{"compound": "gaseous Al(OMe)", "system": "name: methoxoaluminium", "method": "PBE0-D3(BJ)//ωB97X-D3(BJ)", "remark": "not checked against measurements", "vertical ionization energy [eV]": 8.79, "adiabatic ionization energy [eV]": 8.68}